Task: estimate the DFT (PBEsol) result for the V_Ge⁰ defect in rhombohedral Pd₃Ca₂Ge (space group R3̄m, rhombohedral) (24-atom supercell, elemental reference states).
Answer: defect formation enthalpy ΔHf 2.78 eV

Task: estimate the SevenNet-l3i5+D3(BJ) (machine-learned potential) result for a two-dimensional crystal of hexagonal GaSe (gallium monoselenide) (space group P6̄m2, hexagonal) (4 monolayers).
Answer: cleavage energy Ecl 0.32 J m-2

Task: estimate the DFT (PBEsol) result for the (001) surface of TiTa2Si6 (space group C222) (19.7 Å film).
Answer: surface energy γ 2.64 J m-2

Task: estimate the DFT (PBE) result for the (10-10) surface of Hf2ZrC3 (space group P-3m1) (5.7 Å film).
Answer: vacuum work function 4.02 eV